Relaxed structures from a DFT study of interstitial H near the interface of amorphous HfO2 on monolayer WSe2

They can include metastable forms and reference structures, such as a clean host or a free molecule. Learned potentials proposed many of the starting structures, and made any amorphous part.

A periodic cell (H9Hf50O104Se32W16, charge +1), relaxed in HSE06+D3(BJ):
211
Lattice="13.1978 0 0 0 11.4296 0 0 0 20.1295" pbc="T T T"
Se 2.013 0.647 1.647
Se 5.309 0.68 1.631
Se 8.656 0.658 1.58
Se 11.947 0.659 1.619
Se 0.383 3.507 1.617
Se 3.645 3.488 1.634
Se 6.973 3.509 1.564
Se 10.313 3.506 1.585
Se 2.011 6.379 1.631
Se 5.28 6.375 1.593
Se 8.639 6.396 1.571
Se 11.952 6.35 1.637
Se 0.384 9.233 1.631
Se 10.304 9.249 1.612
Se 3.641 9.271 1.641
Se 7.001 9.261 1.595
W 8.644 2.568 3.217
W 6.981 5.426 3.199
W 10.278 5.413 3.235
W 5.323 8.306 3.222
W 8.641 8.294 3.236
W 7.002 11.161 3.243
W 2.011 2.549 3.293
W 5.332 2.591 3.26
W 11.929 2.562 3.27
W 0.375 5.407 3.28
W 3.653 5.408 3.257
W 2.027 8.283 3.288
W 11.931 8.271 3.274
W 0.374 11.129 3.298
W 3.672 11.147 3.302
W 10.289 11.147 3.263
Se 5.333 6.386 4.835
Se 5.367 0.693 4.922
Se 8.639 0.685 4.9
Se 11.918 0.665 4.936
Se 0.361 3.516 4.938
Se 3.664 3.515 4.918
Se 7.018 3.543 4.859
Se 10.262 3.524 4.897
Se 2.013 6.367 4.917
Se 8.619 6.372 4.86
Se 11.908 6.36 4.924
Se 0.372 9.217 4.944
Se 3.699 9.225 4.93
Se 6.982 9.243 4.881
Se 10.275 9.234 4.916
Se 2.02 0.651 4.958
H 5.871 6.579 7.045
H 2.854 5.69 7.151
O 5.438 3.438 7.279
H 8.45 7.035 7.32
H 0.367 0.346 7.543
O 3.552 6.071 7.692
O 0.127 10.853 7.711
O 0.958 2.093 7.768
O 10.985 2.475 7.831
O 6.171 6.256 7.904
O 8.37 7.72 7.993
Hf 5.967 1.726 8.086
O 2.8 9.405 8.185
O 4.02 0.972 8.267
O 7.974 1.343 8.451
O 13.09 5.035 8.465
O 1.055 7.651 8.548
Hf 12.688 3.166 8.606
Hf 4.999 4.694 8.755
O 11.93 8.605 8.881
O 6.026 11.169 8.941
O 10.662 6.375 9.015
Hf 2.401 1.894 9.08
Hf 3.027 7.537 9.068
Hf 0.66 9.63 9.092
O 3.163 3.826 9.191
O 5.037 8.592 9.242
Hf 9.902 2.003 9.341
Hf 9.991 8.238 9.289
Hf 4.079 10.494 9.27
Hf 12.723 6.686 9.52
Hf 6.789 7.473 9.473
O 8.761 3.719 9.619
O 5.806 2.873 9.709
O 9.851 11.196 9.709
O 2.107 11.409 9.815
O 8.095 9.181 9.854
Hf 7.798 11.217 9.881
O 4.259 6.238 10.146
O 0.808 2.877 10.232
O 6.524 5.395 10.236
O 11.701 1.315 10.317
O 11.294 3.626 10.313
Hf 9.908 5.166 10.575
O 1.748 6.199 10.608
O 2.271 9.031 10.616
O 8.792 7.02 10.714
O 13.042 10.547 10.902
Hf 7.271 3.344 11.039
Hf 2.312 4.282 11.046
O 8.35 1.435 11.1
O 3.169 2.133 11.127
O 13.152 7.979 11.151
O 10.494 8.961 11.192
O 4.316 10.757 11.339
Hf 11.144 11.068 11.326
O 11.564 6.053 11.371
O 6.385 7.851 11.561
O 7.071 10.487 11.703
Hf 12.593 2.586 11.803
Hf 1.669 10.948 11.825
Hf 5.25 6.077 11.905
Hf 8.442 8.721 12.048
O 8.817 4.366 12.113
Hf 1.76 7.694 12.1
O 6.268 1.905 12.312
O 3.757 4.726 12.344
Hf 4.373 1.256 12.4
O 0.816 4.167 12.385
O 3.834 7.814 12.503
O 0.745 1.206 12.642
O 6.295 4.422 12.602
Hf 11.731 7.621 12.612
Hf 5.29 9.368 12.621
O 11.27 1.154 12.808
O 9.371 10.664 12.844
Hf 7.614 0.535 13.115
O 1.357 9.44 13.168
O 2.93 0.148 13.327
O 11.697 3.671 13.31
O 0.456 6.955 13.496
O 9.787 8.065 13.479
O 11.961 9.496 13.642
O 5.592 11.288 13.629
O 7.161 8.91 13.696
O 8.566 2.265 13.805
O 3.681 2.473 13.953
Hf 7.881 4.256 13.95
Hf 13.156 4.989 14.079
O 5.282 6.339 14.071
O 8.019 6.259 14.104
O 11.43 6.198 14.151
Hf 10.525 2.336 14.272
Hf 1.868 1.529 14.426
Hf 4.363 4.334 14.389
O 2.801 5.561 14.622
Hf 10.288 10.028 14.648
O 4.839 9 14.66
O 0.631 3.077 14.801
O 6.297 3.914 15.125
Hf 6.656 7.546 15.118
Hf 0.358 9.418 15.07
O 7.667 11.379 15.123
O 9.606 4.298 15.213
Hf 9.763 6.545 15.164
Hf 3.538 7.274 15.257
O 10.141 0.606 15.379
O 1.217 11.246 15.437
Hf 5.643 10.742 15.577
O 2.065 8.57 15.758
O 9.996 8.465 15.904
O 11.873 10.305 16.014
O 11.495 2.571 16.094
O 0.014 5.162 16.104
O 5.209 7.094 16.438
O 2.249 2.082 16.457
O 4.246 3.921 16.504
O 7.957 6.766 16.471
O 6.7 9.363 16.631
O 6.072 1.158 16.662
O 12.884 7.989 16.727
O 4.019 11.092 16.82
Hf 8.298 0.803 16.944
O 8.131 2.864 16.916
Hf 0.255 3.17 16.867
Hf 6.194 3.4 17.103
O 10.355 5.993 17.108
O 2.96 6.599 17.098
Hf 11.384 0.559 17.192
Hf 10.107 3.737 17.263
Hf 1.958 0.166 17.397
O 9.598 10.666 17.43
O 0.075 1.18 17.604
Hf 12.418 6.1 17.734
Hf 10.661 8.972 17.743
Hf 1.691 8.024 17.813
O 9.992 1.753 18.003
Hf 3.21 3.13 18.067
O 11.925 4.12 18.108
O 6.396 5.146 18.108
O 1.418 3.8 18.316
Hf 4.704 6.506 18.263
O 1.339 9.96 18.256
Hf 5.083 0.522 18.435
Hf 8.065 6.433 18.368
O 7.28 0.085 18.556
O 8.868 8.332 18.622
Hf 7.077 9.471 18.595
O 5.21 2.586 18.678
O 11.81 10.463 18.67
O 3.101 1.149 18.775
H 12.772 10.306 18.753
O 9.03 4.635 18.902
O 0.727 6.691 18.858
O 6.429 7.528 18.943
O 3.571 8.123 18.94
O 11.395 7.524 19.038
O 3.617 4.967 19.149
H 4.082 8.944 19.163
O 5.259 10.099 19.168
H 2.697 5.262 19.257
H 8.584 4.032 19.506
H 12.046 7.777 19.7

A periodic cell (H9Hf50O104Se32W16, charge +1), relaxed in HSE06+D3(BJ):
211
Lattice="13.1978 0 0 0 11.4296 0 0 0 20.1295" pbc="T T T"
Se 2.075 0.654 1.648
Se 5.375 0.689 1.626
Se 8.724 0.669 1.582
Se 12.015 0.669 1.625
Se 0.448 3.517 1.624
Se 3.711 3.498 1.631
Se 7.04 3.515 1.569
Se 10.382 3.518 1.593
Se 2.076 6.388 1.639
Se 5.347 6.377 1.589
Se 8.713 6.403 1.581
Se 0.445 9.24 1.632
Se 3.705 9.277 1.636
Se 7.069 9.267 1.588
Se 10.378 9.26 1.621
Se 12.039 6.361 1.656
W 8.71 2.578 3.223
W 7.047 5.432 3.202
W 10.353 5.421 3.248
W 5.391 8.312 3.214
W 8.708 8.306 3.239
W 7.067 11.168 3.239
W 2.077 2.556 3.292
W 5.397 2.597 3.259
W 11.996 2.571 3.278
W 0.447 5.412 3.294
W 3.721 5.417 3.257
W 2.092 8.296 3.288
W 12.003 8.281 3.284
W 0.441 11.135 3.302
W 3.74 11.155 3.295
W 10.355 11.158 3.268
Se 5.4 6.396 4.833
Se 5.432 0.699 4.919
Se 8.701 0.692 4.902
Se 11.985 0.673 4.941
Se 0.433 3.519 4.947
Se 3.729 3.522 4.914
Se 7.08 3.55 4.864
Se 10.329 3.531 4.906
Se 2.085 6.382 4.917
Se 8.685 6.382 4.863
Se 11.981 6.369 4.937
Se 3.771 9.234 4.918
Se 10.341 9.245 4.921
Se 7.045 9.252 4.877
Se 2.091 0.657 4.958
Se 0.444 9.228 4.952
H 5.88 6.592 7.036
H 2.872 5.566 7.082
O 5.451 3.429 7.293
H 8.475 7.061 7.302
H 0.326 0.286 7.558
O 3.537 5.961 7.653
O 0.07 10.797 7.717
O 0.923 2.072 7.781
O 10.973 2.505 7.852
O 6.133 6.281 7.914
O 3.11 9.316 7.945
O 8.381 7.739 7.981
Hf 5.965 1.717 8.104
O 4.031 0.962 8.257
O 13.097 5.042 8.434
O 7.976 1.34 8.466
O 1.046 7.709 8.487
Hf 12.683 3.171 8.624
Hf 4.978 4.688 8.749
Hf 3.032 7.57 8.908
O 11.889 8.622 8.866
O 10.652 6.37 9.005
O 6.027 11.152 8.965
Hf 2.39 1.852 9.059
Hf 0.543 9.632 9.177
Hf 4.088 10.443 9.231
O 3.202 3.72 9.262
Hf 9.98 8.237 9.302
O 5.084 8.516 9.349
Hf 9.901 2.012 9.363
Hf 12.731 6.687 9.493
Hf 6.826 7.479 9.479
O 8.763 3.747 9.63
O 2.073 11.305 9.646
O 5.81 2.873 9.729
O 9.865 11.232 9.756
O 8.106 9.19 9.866
Hf 7.809 11.221 9.896
O 0.837 2.935 10.246
O 6.414 5.469 10.206
O 3.971 6.086 10.187
O 11.704 1.375 10.327
O 11.325 3.692 10.341
O 2.356 8.972 10.398
Hf 9.922 5.189 10.588
O 1.47 6.22 10.617
O 8.787 7.022 10.725
O 13.091 10.692 10.918
Hf 7.281 3.335 11.045
Hf 2.272 4.446 10.979
O 8.355 1.457 11.105
O 3.032 1.73 11.125
O 13.123 8.151 11.069
O 10.473 8.992 11.197
O 11.586 6.14 11.342
O 4.261 10.713 11.353
Hf 11.167 11.118 11.385
O 6.381 7.828 11.595
O 7.069 10.493 11.707
Hf 1.768 11.254 11.724
Hf 12.604 2.696 11.827
Hf 5.163 6.081 11.864
Hf 1.732 7.817 11.979
O 8.835 4.366 12.119
Hf 8.434 8.738 12.076
O 6.291 1.924 12.327
O 3.716 4.672 12.349
Hf 4.415 1.239 12.441
O 0.845 4.237 12.417
O 6.295 4.463 12.549
O 3.785 7.817 12.455
Hf 11.715 7.697 12.592
Hf 5.261 9.354 12.594
O 0.754 1.319 12.695
O 11.266 1.259 12.783
O 9.363 10.682 12.881
O 1.435 9.626 12.985
Hf 7.639 0.536 13.132
O 2.957 0.214 13.387
O 11.763 3.747 13.375
O 0.466 7.126 13.453
O 9.781 8.084 13.495
O 11.921 9.635 13.5
O 5.597 11.286 13.614
O 7.123 8.921 13.719
O 8.545 2.279 13.812
O 3.731 2.517 13.95
Hf 7.842 4.267 13.928
O 5.204 6.338 14.03
Hf 0.037 5.097 14.144
O 8.007 6.262 14.097
O 11.474 6.261 14.148
Hf 10.518 2.414 14.264
Hf 1.92 1.646 14.445
Hf 4.308 4.397 14.411
O 2.684 5.601 14.605
O 4.743 9.015 14.629
Hf 10.279 10.04 14.729
Hf 0.447 9.65 14.77
O 0.694 3.203 14.868
O 6.25 3.936 15.104
Hf 6.608 7.526 15.09
O 7.67 11.352 15.118
O 9.591 4.288 15.174
Hf 9.778 6.512 15.166
Hf 3.417 7.326 15.232
O 10.179 0.647 15.305
O 1.294 11.338 15.391
Hf 5.627 10.724 15.561
O 1.796 8.522 15.72
O 10.134 8.383 15.918
O 12.006 10.339 15.88
O 11.487 2.594 16.094
O 13.112 5.218 16.218
O 7.932 6.806 16.436
O 5.118 7.074 16.375
O 2.274 2.101 16.482
O 4.206 3.966 16.517
O 6.058 1.133 16.647
O 6.643 9.322 16.605
O 4.009 11.067 16.816
Hf 8.318 0.763 16.923
O 8.112 2.842 16.9
Hf 0.221 3.192 16.901
Hf 11.399 0.532 17.111
Hf 6.17 3.383 17.07
O 10.255 5.87 17.128
O 2.866 6.676 17.064
O 12.602 7.944 17.196
O 9.669 10.568 17.165
Hf 10.063 3.706 17.268
Hf 1.956 0.164 17.398
O 0.079 1.168 17.56
Hf 1.531 8.009 17.844
Hf 10.756 8.857 17.786
O 9.973 1.663 17.961
O 6.361 5.139 18.048
Hf 12.355 6.008 17.987
Hf 3.194 3.133 18.09
O 11.857 4.016 18.204
Hf 4.64 6.518 18.215
Hf 8.031 6.396 18.314
O 1.334 9.966 18.268
Hf 5.078 0.506 18.421
O 1.385 3.756 18.369
O 7.327 0.021 18.512
O 8.843 8.303 18.625
Hf 7.048 9.42 18.572
O 11.771 10.472 18.627
O 5.201 2.577 18.659
O 3.105 1.131 18.776
H 12.727 10.332 18.772
O 8.962 4.594 18.921
O 0.789 6.556 18.928
O 6.38 7.495 18.9
O 3.496 8.105 18.933
O 3.559 5.001 19.123
H 2.638 5.303 19.235
O 11.196 7.362 19.198
H 3.983 8.921 19.185
O 5.259 10.101 19.171
H 8.491 4.01 19.526
H 10.519 7.152 19.842

A periodic cell (H9Hf50O104Se32W16, net moment 1 μB), relaxed in HSE06+D3(BJ):
211
Lattice="13.1978 0 0 0 11.4296 0 0 0 20.1295" pbc="T T T"
H 8.126 9.963 0.325
Se 1.973 0.621 1.637
Se 8.607 0.632 1.57
Se 11.905 0.636 1.604
Se 5.265 0.656 1.625
Se 0.339 3.486 1.598
Se 3.604 3.467 1.621
Se 6.93 3.491 1.557
Se 10.274 3.484 1.569
Se 11.908 6.35 1.589
Se 1.972 6.36 1.622
Se 5.239 6.363 1.596
Se 8.597 6.373 1.559
Se 0.341 9.209 1.615
Se 3.603 9.243 1.643
Se 6.965 9.241 1.599
Se 10.26 9.221 1.592
W 8.605 2.55 3.205
W 6.941 5.408 3.193
W 10.246 5.397 3.212
W 8.599 8.274 3.226
W 6.958 11.134 3.237
W 10.245 11.122 3.246
W 1.967 2.528 3.277
W 11.887 2.538 3.255
W 5.289 2.567 3.251
W 0.322 5.391 3.256
W 3.61 5.382 3.251
W 11.89 8.247 3.254
W 1.978 8.263 3.283
W 5.256 8.273 3.257
W 0.329 11.104 3.285
W 3.631 11.123 3.297
Se 6.981 3.519 4.846
Se 5.286 6.343 4.844
Se 8.586 6.347 4.846
Se 1.973 0.632 4.945
Se 11.874 0.642 4.922
Se 5.324 0.673 4.916
Se 8.6 0.662 4.888
Se 0.316 3.499 4.918
Se 3.618 3.487 4.909
Se 10.225 3.507 4.88
Se 1.962 6.339 4.904
Se 11.866 6.341 4.905
Se 0.32 9.195 4.934
Se 3.635 9.206 4.943
Se 6.941 9.219 4.885
Se 10.235 9.212 4.901
H 5.816 6.669 7.048
H 2.823 5.724 7.173
O 5.437 3.442 7.259
H 8.5 7.026 7.315
H 0.385 0.365 7.548
O 3.54 6.106 7.689
O 0.154 10.867 7.703
O 0.964 2.103 7.771
O 11.002 2.513 7.821
O 6.141 6.318 7.885
O 8.414 7.716 7.982
Hf 5.968 1.742 8.087
O 2.83 9.404 8.193
O 4.034 0.978 8.277
O 7.977 1.363 8.439
O 13.114 5.06 8.473
Hf 12.708 3.188 8.612
O 1.064 7.683 8.551
Hf 5 4.72 8.724
O 11.954 8.637 8.901
O 6.041 11.16 8.922
O 10.696 6.395 9.016
Hf 2.41 1.908 9.086
O 3.177 3.82 9.149
Hf 3.017 7.541 9.108
Hf 0.669 9.658 9.106
Hf 9.935 2.027 9.338
Hf 10.022 8.257 9.298
O 5.025 8.549 9.307
Hf 4.091 10.497 9.277
Hf 6.84 7.488 9.469
O 8.787 3.748 9.597
Hf 12.753 6.703 9.552
O 5.828 2.918 9.69
O 9.877 11.226 9.702
O 8.126 9.2 9.828
O 2.117 11.416 9.813
Hf 7.82 11.231 9.859
O 0.846 2.924 10.231
O 6.508 5.479 10.18
O 4.123 6.09 10.194
O 11.743 1.346 10.284
O 11.319 3.653 10.314
Hf 9.938 5.189 10.579
O 1.669 6.241 10.611
O 2.27 9.05 10.62
O 8.812 7.04 10.706
O 13.056 10.585 10.917
Hf 7.31 3.336 11.015
Hf 2.364 4.352 11.017
O 8.384 1.454 11.072
O 3.196 2.141 11.117
O 13.144 8.025 11.186
O 10.503 8.989 11.203
O 4.323 10.774 11.336
Hf 11.159 11.113 11.335
O 11.579 6.087 11.378
O 6.403 7.854 11.556
O 7.098 10.501 11.674
Hf 12.641 2.635 11.806
Hf 1.687 10.991 11.834
Hf 5.247 6.079 11.891
O 8.855 4.359 12.095
Hf 1.743 7.737 12.123
Hf 8.47 8.751 12.056
O 6.295 1.908 12.277
Hf 4.394 1.285 12.409
O 0.88 4.214 12.389
O 3.771 4.712 12.381
O 6.338 4.443 12.523
O 3.841 7.818 12.453
Hf 5.299 9.374 12.594
O 0.763 1.24 12.659
Hf 11.722 7.656 12.65
O 11.273 1.23 12.75
O 9.394 10.671 12.87
Hf 7.65 0.532 13.102
O 1.373 9.486 13.169
O 2.951 0.175 13.333
O 11.779 3.7 13.329
O 9.765 8.065 13.496
O 0.464 7.039 13.56
O 5.617 11.297 13.603
O 7.162 8.934 13.679
O 11.942 9.506 13.687
O 8.575 2.262 13.771
Hf 7.874 4.244 13.919
O 3.704 2.483 13.969
Hf 0.021 5.031 14.122
O 8.012 6.239 14.083
O 11.451 6.198 14.137
O 5.264 6.326 14.055
Hf 10.541 2.396 14.255
Hf 4.323 4.359 14.417
Hf 1.892 1.545 14.457
O 2.75 5.596 14.624
O 4.829 9.005 14.621
O 0.69 3.119 14.84
Hf 10.265 10.032 14.768
O 6.276 3.9 15.076
O 9.623 4.262 15.13
Hf 6.663 7.551 15.081
Hf 0.366 9.418 15.077
O 7.712 11.365 15.084
Hf 9.771 6.501 15.155
O 10.225 0.654 15.307
Hf 3.538 7.295 15.269
O 1.252 11.25 15.445
Hf 5.66 10.743 15.549
O 2.082 8.588 15.778
O 10.192 8.358 15.927
O 11.945 10.327 16.026
O 11.515 2.599 16.102
O 13.164 5.186 16.143
O 7.974 6.836 16.42
O 5.231 7.108 16.413
O 2.306 2.082 16.471
O 4.258 3.957 16.515
O 6.083 1.159 16.603
O 6.715 9.363 16.571
O 12.928 8.028 16.816
O 4.049 11.071 16.814
Hf 8.333 0.794 16.897
O 8.157 2.87 16.865
Hf 0.259 3.224 16.902
Hf 11.413 0.58 17.149
Hf 6.221 3.399 17.065
O 10.227 5.838 17.085
O 3 6.617 17.102
O 9.625 10.61 17.175
Hf 10.119 3.73 17.264
Hf 1.974 0.166 17.409
O 0.102 1.196 17.595
Hf 1.717 8.027 17.84
Hf 10.822 8.913 17.787
Hf 12.407 6.14 17.892
O 9.985 1.696 17.988
O 6.465 5.148 18.043
Hf 3.245 3.123 18.078
O 11.927 4.112 18.161
Hf 4.776 6.508 18.244
Hf 8.183 6.43 18.304
O 1.406 9.969 18.306
Hf 5.122 0.504 18.401
O 1.453 3.778 18.356
O 7.316 0.09 18.479
Hf 7.153 9.457 18.543
O 5.259 2.574 18.649
O 8.911 8.34 18.557
O 11.763 10.548 18.706
O 3.147 1.139 18.78
O 9.026 4.583 18.929
O 0.831 6.633 18.871
O 11.321 7.427 18.924
O 6.506 7.516 18.914
O 3.643 8.115 18.948
H 12.707 10.419 18.896
O 3.67 4.977 19.138
H 2.752 5.289 19.227
H 4.153 8.936 19.167
O 5.335 10.107 19.178
H 8.507 3.998 19.488

A periodic cell (H9Hf50O104Se32W16, net moment 1 μB), relaxed in HSE06+D3(BJ):
211
Lattice="13.1978 0 0 0 11.4296 0 0 0 20.1295" pbc="T T T"
H 9.963 7.048 0.419
Se 8.873 6.498 1.38
Se 2.106 0.677 1.637
Se 5.395 0.715 1.621
Se 8.743 0.698 1.558
Se 12.049 0.695 1.599
Se 0.482 3.541 1.596
Se 3.744 3.519 1.635
Se 10.41 3.527 1.552
Se 7.059 3.559 1.576
Se 2.114 6.413 1.619
Se 5.391 6.39 1.598
Se 12.08 6.399 1.59
Se 0.484 9.267 1.607
Se 3.732 9.299 1.633
Se 7.077 9.297 1.563
Se 10.418 9.304 1.575
W 8.741 2.608 3.199
W 12.025 2.599 3.247
W 10.383 5.452 3.177
W 5.42 8.334 3.206
W 8.746 8.325 3.172
W 12.029 8.307 3.241
W 7.093 11.191 3.222
W 10.382 11.185 3.237
W 2.099 2.58 3.281
W 5.424 2.612 3.265
W 0.47 5.441 3.258
W 3.741 5.442 3.256
W 7.032 5.429 3.264
W 2.116 8.316 3.277
W 0.467 11.159 3.284
W 3.762 11.177 3.292
Se 8.723 6.409 4.807
Se 7.093 9.265 4.844
Se 2.108 0.682 4.948
Se 5.459 0.709 4.917
Se 8.735 0.716 4.876
Se 12.007 0.701 4.913
Se 3.746 3.543 4.909
Se 7.112 3.54 4.885
Se 0.449 3.552 4.921
Se 10.36 3.572 4.863
Se 2.092 6.4 4.904
Se 5.397 6.431 4.854
Se 11.99 6.393 4.888
Se 0.456 9.247 4.928
Se 3.793 9.254 4.916
Se 10.36 9.261 4.875
H 2.84 5.734 7.126
H 5.823 6.632 7.052
O 5.433 3.437 7.267
H 8.471 7.045 7.306
H 0.348 0.349 7.542
O 3.524 6.088 7.702
O 0.116 10.853 7.705
O 0.925 2.088 7.773
O 10.961 2.492 7.828
O 6.126 6.291 7.904
O 8.375 7.722 7.984
Hf 5.941 1.722 8.078
O 2.795 9.385 8.19
O 4.001 0.965 8.271
O 7.945 1.339 8.443
O 13.067 5.041 8.482
Hf 12.667 3.168 8.617
O 1.024 7.665 8.554
Hf 4.972 4.699 8.734
O 11.913 8.624 8.905
O 6.005 11.143 8.926
O 10.651 6.384 9.022
Hf 2.376 1.892 9.082
Hf 2.98 7.524 9.105
Hf 0.631 9.642 9.104
O 3.144 3.802 9.157
Hf 9.892 2.007 9.343
Hf 9.981 8.246 9.303
O 4.99 8.536 9.313
Hf 4.055 10.481 9.273
Hf 6.804 7.472 9.478
O 8.744 3.726 9.604
Hf 12.709 6.688 9.553
O 5.79 2.889 9.695
O 9.836 11.202 9.714
O 8.083 9.185 9.845
O 2.08 11.399 9.806
Hf 7.779 11.215 9.869
O 0.805 2.905 10.234
O 6.468 5.452 10.198
O 4.088 6.084 10.196
O 11.701 1.327 10.291
O 11.274 3.634 10.321
Hf 9.892 5.172 10.58
O 1.629 6.224 10.615
O 2.226 9.035 10.62
O 8.764 7.023 10.708
O 13.019 10.57 10.915
Hf 7.264 3.316 11.021
Hf 2.315 4.334 11.019
O 8.341 1.435 11.078
O 3.15 2.116 11.119
O 13.097 8.007 11.189
O 10.459 8.969 11.213
O 4.279 10.757 11.337
Hf 11.123 11.093 11.343
O 11.533 6.068 11.382
O 6.358 7.835 11.568
O 7.05 10.483 11.685
Hf 12.594 2.62 11.809
Hf 1.65 10.982 11.826
Hf 5.203 6.06 11.894
O 8.806 4.347 12.1
Hf 1.696 7.721 12.12
Hf 8.423 8.735 12.064
O 6.253 1.888 12.286
Hf 4.353 1.266 12.408
O 0.832 4.199 12.393
O 3.723 4.695 12.381
O 6.283 4.418 12.537
O 3.792 7.803 12.463
Hf 5.25 9.357 12.6
O 0.721 1.226 12.659
Hf 11.674 7.637 12.652
O 11.23 1.211 12.757
O 9.345 10.651 12.881
Hf 7.606 0.511 13.116
O 1.328 9.478 13.167
O 2.909 0.16 13.333
O 11.731 3.684 13.334
O 9.715 8.044 13.504
O 0.419 7.025 13.563
O 5.569 11.28 13.613
O 7.112 8.918 13.691
O 11.892 9.493 13.677
O 8.53 2.243 13.773
Hf 7.828 4.222 13.922
O 3.663 2.465 13.969
Hf 13.17 5.017 14.127
O 7.958 6.218 14.096
O 11.403 6.182 14.143
O 5.214 6.305 14.059
Hf 10.494 2.377 14.259
Hf 4.285 4.341 14.415
Hf 1.849 1.535 14.451
O 2.703 5.57 14.627
O 4.776 8.988 14.63
O 0.641 3.107 14.844
Hf 10.22 10.017 14.775
O 6.234 3.868 15.083
O 9.572 4.242 15.138
Hf 6.605 7.531 15.081
Hf 0.324 9.42 15.056
O 7.662 11.346 15.103
Hf 9.722 6.486 15.158
O 10.175 0.637 15.311
Hf 3.477 7.273 15.27
O 1.215 11.237 15.438
Hf 5.607 10.727 15.558
O 2.003 8.552 15.781
O 10.149 8.34 15.936
O 11.912 10.32 16.01
O 11.465 2.582 16.107
O 13.107 5.175 16.153
O 7.928 6.852 16.426
O 5.17 7.087 16.413
O 2.261 2.069 16.467
O 4.216 3.945 16.517
O 6.055 1.123 16.643
O 6.646 9.346 16.597
O 3.998 11.069 16.812
Hf 8.289 0.758 16.929
O 8.111 2.838 16.879
Hf 0.208 3.209 16.902
O 12.834 8.01 16.867
Hf 11.373 0.561 17.146
Hf 6.179 3.381 17.073
O 10.167 5.818 17.089
O 2.934 6.597 17.104
O 9.601 10.585 17.17
Hf 10.064 3.706 17.27
Hf 1.931 0.152 17.404
O 0.06 1.18 17.59
Hf 1.648 8.003 17.848
Hf 10.778 8.889 17.796
Hf 12.345 6.114 17.908
O 9.942 1.669 17.996
O 6.421 5.136 18.031
Hf 3.196 3.11 18.073
O 11.872 4.089 18.168
Hf 4.71 6.483 18.242
Hf 8.123 6.418 18.299
O 1.358 9.952 18.295
Hf 5.071 0.495 18.419
O 1.404 3.765 18.352
O 7.298 0.038 18.533
O 8.838 8.354 18.598
Hf 7.057 9.423 18.555
O 5.209 2.567 18.654
O 11.735 10.52 18.695
O 3.101 1.128 18.777
O 8.972 4.574 18.931
O 0.766 6.611 18.887
O 6.434 7.488 18.908
H 12.683 10.393 18.875
O 11.22 7.381 18.954
O 3.573 8.086 18.951
O 3.615 4.957 19.142
H 2.698 5.266 19.244
H 4.073 8.912 19.172
O 5.249 10.091 19.17
H 8.458 4.005 19.514
